Simulation summary

formula; symmetry; system; method; atomic volume [Å³/atom]
Mg₂AsI; R3m; +3% uniaxial deformation along [11-20]; MACE-MPA-0 (machine-learned potential); 32.4
Sb₄P₃I₃; Pm; at 1 gigapascals; DFT (PBEsol); 27.7
HgAu₅SbO₆; P-31c; -; SevenNet-0 (machine-learned potential); 15.4
ZrTiPd2Si4; Pm; +1% biaxial strain in the (100) plane; DFT (PBEsol); 15.6